We ran r²SCAN on Ru at the coincidence interface of Mo(110) with bcc Ta(110) (one solute atom per 0.63 nm², matched at 9:8 surface cells, rotated by 19.5°, Ta strained by 1.1% and 1.1%) (remark: not checked against measurements; an idealized interface, with no sites tried inside the Ta; an atom of the conductor has entered the other material) and found that its min E_seg vs. substitutional solute in bulk Mo (E_seg < 0: segregation favored) is -1.31 eV.

When an H atom (of a hydroxyl; nearest O at 0.972 and 2.05 Å; its O has In at 2.19 Å (which has 5 O), In at 2.21 Å (6 O)) at interstitial H (charge +1; as a hydroxyl; nearest metals In at 2.4 Å, In at 2.6 Å, Ga at 2.8 Å, In at 2.8 Å and In at 3.0 Å) in a-InGaO (In:Ga = 3:1) is calculated with LAK on r2SCAN geometries (remark: such values missed their lab check, which had only other elements; a learned potential made the glass; includes a lasting rearrangement of the glass), the ²H NMR quadrupolar coupling parameter C_Q is 0.277 MHz and the quadrupolar asymmetry parameter ηQ is 0.04.

We ran r²SCAN on a Ga atom (neighbours O at 1.89, 1.89, 1.99, 2.04 and 2.06 Å; nearest metal Ga at 2.82 Å; 2.1 Å from the defect) at an O vacancy with one H 3.0 Å away (charge 0; as H on metal; the missing O was bonded to 2 Ga and 2 Zn; the metals nearest to the vacant site are Ga at 1.9 Å, Zn at 2.1 Å, Ga at 2.1 Å, Zn at 3.2 Å and Ga at 3.2 Å) in a-GaZnO (Ga:Zn = 2:1) (remark: not checked against measurements; a learned potential made the glass; this method's Ga and In couplings were 30 to 70% too small in two measured radicals; the isotropic part lacks core polarization; this form is never the stable one in HSE06) and found that its isotropic hyperfine coupling a_iso of gallium-69 is 72.3 MHz, its smallest-magnitude principal value of the ⁶⁹Ga hyperfine tensor is 67.6 MHz, its principal ⁶⁹Ga hyperfine coupling constant of intermediate magnitude is 68.3 MHz and its ⁶⁹Ga hyperfine coupling Azz (largest-magnitude principal value) is 80.9 MHz.

When the reaction Ru(acac)2(CO)2* → Ru(acac)(CO)2* + acac* on Al-terminated RuAl(100) precovered with 22.3 Ru per nm² (1.61 nm² cell, acac: acetylacetonate) is calculated with r2SCAN+rVV10//rev-vdW-DF2 (remark: the same calculation in rev-vdW-DF2 missed its lab check on clean surfaces' barriers; the program warned about an electronic state; the search may have missed a lower arrangement of the layer; DFT didn't follow the whole path), the Ea,app (from the gas-phase reactant) is -4.96 eV.

We ran rev-vdW-DF2 on an ordered monolayer of the phosphonic acid C11H25O3P (R-PO(OH)2 → RPO3H* + ½ H2, R = undecyl) on bare Ir(111) (5.24 molecules per nm², 1 per cell) (remark: not checked against measurements) and found that its substrate work function before coating is 5.79 eV.

When the band of the antisymmetric Hf-N stretch of N bonded to two C and Hf (mixed with the rock of CH3 bonded to N; bend of OH bonded to Hf and Si; one mode per cell) at the reacting site after the step B-O-H* + Hf(NMe2)4 → B-O-Hf(NMe2)3* + HNMe2 (earlier: BCl3 binds at O-H and loses Cl as HCl, then H2O replaces the grafted group's Cl with OH, releasing HCl (twice)) on α-cristobalite SiO₂(101) surface with 4.9 single silanol groups per nm² (cell area 1.6 nm²) is calculated with rev-vdW-DF2 (remark: the product may have lower forms), the mean length of the bonds involved in the stretch is 2.042 Å.

We ran rev-vdW-DF2 on an ordered monolayer of the carboxylic acid C9H18O2 (R-COOH → RCOO* + H*, R = octyl, H* on a surface anion) on unpassivated (0001) face of hexagonal La₂O₃ (grafting density 4.99 molecules/nm², 2 per simulation cell) (remark: this kind of calculation missed its lab check; such tilts were far too large; includes a rearrangement of the surface) and found that its average cant angle of the tails, measured from the surface normal is 2 °.

When Ag₃Sn (Pmmn) (D0a, b < c < a, (010)[100] shear, other stress components relaxed) is calculated with r²SCAN (remark: not checked against measurements), the engineering shear strain γm corresponding to the stress maximum is 12.1 %.

When a Zn atom (bonded to 4 O; 4.00 Å from the defect) at interstitial H (charge +1; as a hydroxyl; nearest metals In at 2.6 Å, In at 2.7 Å, In at 2.8 Å, In at 2.9 Å and Ga at 3.1 Å) in amorphous In-Ga-Zn oxide (In:Ga:Zn = 4:2:3) is calculated with HSE06 on r2SCAN geometries (remark: such values missed their lab check; a learned potential made the glass), the C_Q (e²qQ/h) of ⁶⁷Zn is 32.5 MHz.

We ran r²SCAN on an In atom (bonded to 6 O; 3.11 Å from the defect) at interstitial H (charge +1; as a hydroxyl; nearest metals In at 2.4 Å, In at 2.6 Å, Zn at 2.8 Å, In at 2.8 Å and In at 2.8 Å) in amorphous In-Zn oxide (In:Zn = 5:1) (remark: such values missed their lab check, which had only other elements; a learned potential made the glass) and found that its C_Q(¹¹⁵In) is -180 MHz and its quadrupolar asymmetry parameter ηQ is 0.45.

We ran RPBE + transition-state theory with a kT/h prefactor on the •C≡Si3 defect near the interface of SiO₂ on polar-face 4H-SiC in model 3 (0.7 Å into the 4H-SiC from interface 2, the C face, (000-1), of 4H-SiC against SiO2, total charge 0, reaction: C• + H2 → C-H + H) (remark: one path at one site in one model; the same calculation in HSE06 missed its lab check) and found that its order of magnitude, log10(k/s⁻¹), of the forward rate with zero-point vibrational energy correction at 125 °C is 10.7.

When the gas-phase dissociative ionization e⁻ + AlCl2(NMe2) → AlCl2 + NMe2⁺ (rearranged) + 2 e⁻ is calculated with PBE0-D3(BJ)//ωB97X-D3(BJ) (remark: not checked against measurements), the thermochemical threshold at 0 K is 9.66 eV.

When a Zn atom (bonded to 3 O; to 4 O without the defect; 2.44 Å from the defect) at an O vacancy (charge +2; the missing O was bonded to 4 Zn; nearest metals Zn at 1.8 Å, Zn at 2.1 Å, Zn at 2.4 Å, Zn at 2.5 Å and Ga at 3.0 Å) in a-GaZnO (Ga:Zn = 1:1) is calculated with r²SCAN (remark: such values missed their lab check; a learned potential made the glass), the C_Q (e²qQ/h) of ⁶⁷Zn is 44.6 MHz and the quadrupolar asymmetry parameter ηQ is 0.47.

We ran DD-RSH-CAM on platinum substituting for aluminum in zinc-blende aluminium phosphide (F4̄3m) and found that its d_min(Pt–P), q = -1 is 2.34 Å, its off-centre displacement of the Pt atom at charge -1 is 0.19 Å, its d_min(Pt–P), q = -2 is 2.35 Å and its off-centre displacement of the Pt atom at charge -2 is 0.09 Å.

We ran PBEsol on r2SCAN geometries on copper substituting for aluminum in purple gold (Fm3̄m) (chemical potentials bounded by the elemental phases or spontaneous vacancy formation, competing compounds not considered) (remark: not checked against measurements) and found that its heat of solution of bulk copper at the Au-rich limit is 0.32 eV and its heat of solution of bulk copper at the Al-rich limit is 1.00 eV.

When Ga on Mg's site next to Ti on Mg's site in MgO (Fm-3m) (charge -1, spin 1, about C2v symmetry, nucleus: Mg with 6 O at 2.10 to 2.15 Å, 2.87 Å from the atom with the most spin, mean of 4 alike) is calculated with DD-PBE0 on HSE06 geometries (remark: the isotropic part lacks core polarization), the ²⁵Mg isotropic hyperfine coupling constant is 0.49 MHz and the axial component b of the ²⁵Mg hyperfine tensor (A∥ = A_iso + 2b) is -0.24 MHz.